Formula; Space group; System; Functional; Remark; Result; observed
Fe2Mn3Ni3 intermetallic; #115; on the lattice of Fe2Pt3Ni3; PBEsol; -; "density of states within about 0.2 eV of the Fermi level 0.984 states/eV per atom; spin polarisation near the Fermi level -46.64 %; largest spin moment on one atom 3.455 μB"; -
Ga1 Nb1 S2 Se2; #156; -; PBE+D3(BJ); -; density of states within about 0.2 eV of the Fermi level 0.788 states/eV per atom; -
Ru7Rh3; P3m1; -; PBE; -; density of states within about 0.2 eV of the Fermi level 0.970 states/eV per atom; -
Mo2CoS4; C2/m; -1% biaxial strain in the (010) plane; PBE; -; "density of states within about 0.2 eV of the Fermi level 0.534 states/eV per atom; energy relative to the unstrained cell 2.471 meV/atom; mean in-plane stress, positive in tension -2.533 GPa"; -
hcp titanium; -; -; AM05; -; "density of states within about 0.2 eV of the Fermi level 1.118 states/eV per atom; mean Fermi velocity 2.722 10⁵ m/s; shear modulus (Hill average) 41.94 GPa; Young's modulus (Hill average) 112.6 GPa; energy relative to the fcc structure -58.33 meV/atom; Poisson's ratio (Hill average) 0.343"; shear modulus = 44.8 GPa (polycrystal, annealed), Young's modulus = 107 GPa (in tension), Poisson's ratio = 0.34 (>99% pure)
Ag1 B2 C2 In1; #164; -; PBE; -; density of states within about 0.2 eV of the Fermi level 0.185 states/eV per atom; -
C1 Si1 Ti2; #166; +1.6% biaxial strain in the (0001) plane, other dimensions held; PBEsol; -; "density of states within about 0.2 eV of the Fermi level 0.493 states/eV per atom; mean Fermi velocity 3.984 10⁵ m/s; energy relative to the unstrained cell 6.460 meV/atom; mean in-plane stress, positive in tension 5.884 GPa"; -
Ti4ZnSnN2 (titanium zinc tin nitride); #187; +1% biaxial strain in the (0001) plane; PBE; -; density of states within about 0.2 eV of the Fermi level 0.569 states/eV per atom; -
S1 Se1 Sn1; #160; on the lattice of WSSe; PBE+D3(BJ); -; "density of states within about 0.2 eV of the Fermi level 0.571 states/eV per atom; mean Fermi velocity 7.340 10⁵ m/s"; -
HfSc3 intermetallic; #187; -; RPBE; -; "density of states within about 0.2 eV of the Fermi level 1.874 states/eV per atom; mean Fermi velocity 1.958 10⁵ m/s"; -
C40 TiSi2; P6222; -; revPBE; -; density of states within about 0.2 eV of the Fermi level 0.416 states/eV per atom; -
Hf2N; P42/mnm; at 16 GPa; SCAN; -; density of states within about 0.2 eV of the Fermi level 0.394 states/eV per atom; -
MnFeGaAs (manganese iron gallium arsenide); #4; -; r2SCAN; -; "density of states within about 0.2 eV of the Fermi level 0.539 states/eV per atom; spin polarisation near the Fermi level -15.15 %; largest spin moment on one atom 2.541 μB"; -
zinc-blende SnGe; -; -; revPBE; doubtful; density of states within about 0.2 eV of the Fermi level 0.052 states/eV per atom; -
AuGaNI; R3m; -; PBEsol; -; density of states within about 0.2 eV of the Fermi level 0.342 states/eV per atom; -
ZrNiSi2 (zirconium nickel silicide); #31; -; PBEsol; -; density of states within about 0.2 eV of the Fermi level 0.292 states/eV per atom; -
θ-CuGa2; -; -0.75% biaxial strain in the (001) plane; PBEsol; -; "density of states within about 0.2 eV of the Fermi level 0.257 states/eV per atom; mean Fermi velocity 10.82 10⁵ m/s; energy relative to the unstrained cell 0.940 meV/atom; mean in-plane stress, positive in tension -1.218 GPa"; -
Co3GaN (cobalt gallium nitride); #221; on the lattice of Cr3GaN; PBE; -; "density of states within about 0.2 eV of the Fermi level 0.598 states/eV per atom; spin polarisation near the Fermi level -32.33 %; largest spin moment on one atom 0.875 μB"; -
NbCr2Si6 (niobium chromium silicide); #21; +2% biaxial strain in the (001) plane, other dimensions held; LDA; -; density of states within about 0.2 eV of the Fermi level 0.446 states/eV per atom; -
Se (selenium); #221; -; PBEsol; -; "density of states within about 0.2 eV of the Fermi level 0.496 states/eV per atom; mean Fermi velocity 15.86 10⁵ m/s"; -
Y3Si2I; P-3m1; -; r2SCAN; -; density of states within about 0.2 eV of the Fermi level 0.240 states/eV per atom; -
VWCN; R3m; -2% uniaxial strain along [0001]; PBEsol; -; "density of states within about 0.2 eV of the Fermi level 0.467 states/eV per atom; mean Fermi velocity 4.440 10⁵ m/s; energy relative to the unstrained cell 4.547 meV/atom; uniaxial stress, positive in tension -7.339 GPa"; -
Pb1 Sb2 Si1; #160; -; PBE; -; "density of states within about 0.2 eV of the Fermi level 0.401 states/eV per atom; mean Fermi velocity 6.666 10⁵ m/s"; -
Co1 H2 O2; #164; -1.5% biaxial strain in the (0001) plane, other dimensions held; LDA+U; doubtful: the average over energy may be far from the value at the Fermi level itself, and can even change the other way; density of states within about 0.2 eV of the Fermi level 0.863 states/eV per atom; -